Computed values

monoclinic HfO2 (P21/c), Ba on Hf's site next to a vacancy of O, charge +1, spin 1/2, on the O site with 3 Hf at a mean 2.08 Å, about C1 symmetry, nucleus: Hf with 7 O at 2.01 to 2.27 Å, 4.07 Å from the atom with the most spin | PBEsol on HSE06 geometries (remark: this charge is never the stable one; the isotropic part lacks core polarization) | isotropic hyperfine coupling constant of ¹⁷⁷Hf: 2.56 MHz | dipolar ¹⁷⁷Hf hyperfine coupling constant T (A∥ = a_iso + 2T): 1.22 MHz